Compound  Space group  System  Method  Remark  Result
TiRu2Pt2Al3  P4mm  (110) surface, 10.9 Å film  SOGGA  -  work function 4.7 eV
MoSeTe  P63mc  neutral Te vacancy, 24-atom cell, from the pure elements  DFT-HSE06  doubtful: it includes the strain energy of another functional's geometry  formation energy 2.7 eV
triclinic Mg₂Au₉  P1̄, No. 2  neutral missing gold atom (VAu) (site 2 of 5), 33-atom simulation cell  DFT-HSE06  -  density of states within about 0.4 eV of the Fermi level 0.232 states/eV per atom
Pt3Cu  R-3m  -  DFT-PBEsol  -  density of states within about 0.2 eV of the Fermi level 1.218 states/eV per atom; mean Fermi velocity 4.013 10⁵ m/s
SrMgCu2  P63/mmc  neutral Cu vacancy, 32-atom cell  SG4  -  density of states within about 0.4 eV of the Fermi level 0.496 states/eV per atom
rhombohedral Ca₄NiO₆  R3̄c, No. 167  selenium on the oxygen site (SeO), sublattice concentration 1/24  LDA+U  -  net spin moment of the cell 4 μB; largest spin moment on one atom 1.528 μB
cubic SnSSe  F4̄3m, No. 216  bromine on the sulfur site (BrS), sublattice concentration 1/16  r2SCAN+D3(BJ)+SOC  doubtful: it includes the strain energy of another functional's geometry  substitution energy -0.4 eV
triclinic BaAg₂SiSTe₃  P1, No. 1  neutral sulfur-on-tellurium antisite defect (STe) (site 2 of 3), 32-atom simulation cell  DFT-HSE06  -  theoretical widest gap near the Fermi level 1.317 eV; theoretical gap between filled and empty levels 1.317 eV
monoclinic TaMo₂Si₆  C2/m, No. 12  (110) slab, 8.5 Å thick  DFT-HSE06  -  theoretical band gap 0.0 eV
Bi2CN17  P1  far pair  r2SCAN+D4  -  net spin moment of the cell 2 μB; largest spin moment on one atom 0.244 μB
tetragonal YRuZn₂  I4/mmm, No. 139  -  DFT-PBEsol  -  density of states within about 0.2 eV of the Fermi level 0.356 states/eV per atom; mean Fermi velocity 6.238 10⁵ m/s; shear modulus (Hill average) 34.51 GPa; Young's modulus (Hill average) 94.52 GPa; elastic constant C11 155.4 GPa; elastic constant C12 116.8 GPa
SnGe6Si  R3  neutral Ge-on-Sn antisite, 32-atom cell  vdW-DF-cx  -  density of states within about 0.4 eV of the Fermi level 0.171 states/eV per atom
monoclinic barium metaniobate  C2/m, No. 12  -  TASK  -  mean electron effective mass 1.10 m_e
tetragonal Rb₂HgC₄N₄  I4₁/amd, No. 141  neutral interstitial oxygen (Oᵢ), 44-atom simulation cell  DFT-PBEsol  -  net spin moment of the cell 2 μB; largest spin moment on one atom 1.543 μB
orthorhombic VSnS₄  Imma, No. 74  (110) slab, 9.8 Å thick  HSEsol  doubtful  spin polarisation near the Fermi level 5.08 %
monoclinic potassium pentaselenide  C2/m, No. 12  -  HSE12s  -  theoretical smallest direct gap 1.914 eV